Computed values

compound; space group; case; functional; AMSET-calculated hole mobility μ_h at 600 K [cm² V⁻¹ s⁻¹]; second-best-axis μ_p at 600 K computed with AMSET [cm² V⁻¹ s⁻¹]; Fröhlich scattering fraction for holes in the impurity-free crystal at 600 K [%]; intrinsic hole–polar-phonon scattering rate at 600 K [per ps]; μ_h (p = 10¹⁹ cm⁻³, 600 K, AMSET) [cm² V⁻¹ s⁻¹]; hole conductivity σ_p from AMSET (10¹⁹ holes/cm³, 600 K) [S/cm]
CsCuO2; Cmcm; temperature: 600, bands: hse06, carriers: holes, doping: 19; AMSET without the carriers' screening of phonons (r2SCAN's bands fitted to HSE06's, with spin-orbit coupling); 0.0; 0.0; 99; 1243.5; 0.0; 1
CaBiTe4; P-3m1; temperature: 600, bands: hse06, carriers: holes, doping: 19; AMSET without the carriers' screening of phonons (r2SCAN's bands fitted to HSE06's, with spin-orbit coupling); 3; 4; 78; 275.6; 3; 5